Calculated properties

Compound & Space group & System & Method & Electron work function [eV] \\
\hline
CoFe & - & (110) film, about 10 Å thick, with Al for the outermost Fe & GGA-PBEsol & 4.78 \\
tetragonal ZnIr2B2 (101) & I4/mmm, No. 139 & slab thickness = 5.8 Å & GGA-PBE & 4.59 \\
L12 Ni$_3$Fe & Pm$\bar{3}$m & (111) surface, 8.1 Å thick layer & GGA-PBEsol & 5.18 \\
rhombohedral HfZrCN & R3m & (11$\bar{2}$0) surface, 8.1 Å thick layer & GGA-PBEsol & 3.25 \\